DFT results

| Crystal | Space group | System | Theory | Remark | Result |
|---|---|---|---|---|---|
| CdZn4S4Se | I-4m2 | I substituting for Se, 1 in 5 | r2SCAN | - | lattice parameter a 3.927 Å; lattice constant c 28.16 Å; ⟨d⟩ from the doped site to its 4 NNs 2.768 Å; relative change in volume per atom 2.125 % |
| ScCu2Si2 | I4/mmm | - | r2SCAN | - | lattice parameter a 3.804 Å; lattice constant c 10.03 Å |
| CuNiSbS3 | P212121 | (010) surface, 11.1 Å film | r2SCAN+rVV10 | - | E_surf 0.84 J m⁻² |
| MgAgCl3 | P-31m, no. 162 | Al_Mg center, sublattice concentration 1/6 | LDA | doubtful: it includes the strain energy of another functional's geometry | substitutional energy 2.93 eV |